* gaseous MoCl(OMe), name: chloro(methoxo)molybdenum: binary-encounter-Bethe (BEB) theory on Hartree-Fock orbitals with an ωB97M-V threshold (remark: not checked against measurements; Hartree-Fock's electronic state may differ from DFT's) total electron-impact ionization cross section at 8 eV 0.00905 Å², total electron-impact ionization cross section at 10 eV 0.222 Å², total electron-impact ionization cross section at 12 eV 0.593 Å², total electron-impact ionization cross section at 15 eV 2.08 Å², total electron-impact ionization cross section at 20 eV 4.77 Å², total electron-impact ionization cross section at 30 eV 8.50 Å²
* gaseous VO, name: vanadium monoxide: binary-encounter-Bethe (BEB) theory on Hartree-Fock orbitals with an ωB97M-V threshold (remark: not checked against measurements; Hartree-Fock's electronic state may differ from DFT's) total electron-impact ionization cross section at 8 eV 0.178 Å², total electron-impact ionization cross section at 10 eV 0.645 Å², total electron-impact ionization cross section at 12 eV 1.02 Å², total electron-impact ionization cross section at 15 eV 1.71 Å², total electron-impact ionization cross section at 20 eV 2.84 Å², total electron-impact ionization cross section at 30 eV 4.13 Å²
* gaseous Ir(CO)3, name: tricarbonyliridium: binary-encounter-Bethe (BEB) theory on Hartree-Fock orbitals with an ωB97M-V threshold (remark: not checked against measurements; Hartree-Fock's electronic state may differ from DFT's) total electron-impact ionization cross section at 8 eV 0.0126 Å², total electron-impact ionization cross section at 10 eV 0.246 Å², total electron-impact ionization cross section at 12 eV 0.821 Å², total electron-impact ionization cross section at 15 eV 2.02 Å², total electron-impact ionization cross section at 20 eV 3.99 Å², total electron-impact ionization cross section at 30 eV 7.98 Å²
* gaseous TaCl3I, name: trichloroiodotantalum: binary-encounter-Bethe (BEB) theory on Hartree-Fock orbitals with an ωB97M-V threshold (remark: not checked against measurements; Hartree-Fock's electronic state may differ from DFT's) total electron-impact ionization cross section at 8 eV 0.0636 Å², total electron-impact ionization cross section at 10 eV 0.317 Å², total electron-impact ionization cross section at 12 eV 0.843 Å², total electron-impact ionization cross section at 15 eV 2.79 Å², total electron-impact ionization cross section at 20 eV 7.42 Å², total electron-impact ionization cross section at 30 eV 13.0 Å²
* gaseous MgCp(NHMe), name: (cyclopentadienyl)(methylamido)magnesium: binary-encounter-Bethe (BEB) theory on Hartree-Fock orbitals with an ωB97M-V threshold (remark: not checked against measurements) total electron-impact ionization cross section at 8 eV 0.0898 Å², total electron-impact ionization cross section at 10 eV 0.917 Å², total electron-impact ionization cross section at 12 eV 2.11 Å², total electron-impact ionization cross section at 15 eV 3.94 Å², total electron-impact ionization cross section at 20 eV 7.92 Å², total electron-impact ionization cross section at 30 eV 13.6 Å²
* gaseous dmp, name: 3-dimethylaminopropyl radical: binary-encounter-Bethe (BEB) theory on Hartree-Fock orbitals with an ωB97M-V threshold (remark: not checked against measurements) total electron-impact ionization cross section at 8 eV 0.00278 Å², total electron-impact ionization cross section at 10 eV 0.262 Å², total electron-impact ionization cross section at 12 eV 0.717 Å², total electron-impact ionization cross section at 15 eV 1.78 Å², total electron-impact ionization cross section at 20 eV 4.95 Å², total electron-impact ionization cross section at 30 eV 10.0 Å²
* gaseous Ti(NMe2)4, name: tetrakis(dimethylamido)titanium (TDMAT): binary-encounter-Bethe (BEB) theory on Hartree-Fock orbitals with an ωB97M-V threshold (remark: not checked against measurements; Hartree-Fock's electronic state may differ from DFT's) total electron-impact ionization cross section at 8 eV 0.211 Å², total electron-impact ionization cross section at 10 eV 1.24 Å², total electron-impact ionization cross section at 12 eV 2.56 Å², total electron-impact ionization cross section at 15 eV 5.35 Å², total electron-impact ionization cross section at 20 eV 12.5 Å², total electron-impact ionization cross section at 30 eV 23.5 Å²
* gaseous MoCl3(NCMe), name: (acetonitrile)trichloromolybdenum: binary-encounter-Bethe (BEB) theory on Hartree-Fock orbitals with an ωB97M-V threshold (remark: not checked against measurements; Hartree-Fock's electronic state may differ from DFT's) total electron-impact ionization cross section at 8 eV 0.00482 Å², total electron-impact ionization cross section at 10 eV 0.196 Å², total electron-impact ionization cross section at 12 eV 0.646 Å², total electron-impact ionization cross section at 15 eV 3.01 Å², total electron-impact ionization cross section at 20 eV 7.52 Å², total electron-impact ionization cross section at 30 eV 13.7 Å²